Calculated properties

When FeAlB [#63] is calculated with DFT (r2SCAN), the density is 5.16 g/cm³, the energy above competing phases is 99 meV/atom, the cohesive energy is 5.00 eV/atom and the states at Fermi level is 0.23 per eV per atom.

When LiSbS$_{2}$ [#62] is calculated with r²SCAN+D4, the magnetic moment is 0.00 μB/atom.

When AlGe$_{14}$Si [#160] is calculated with DFT (r2SCAN), the volume is 22.8 Å³/atom.

We ran DFT (r2SCAN) on BaSrSc8Ru6Sb2 [P4mm] and found that its bulk modulus is 69 GPa.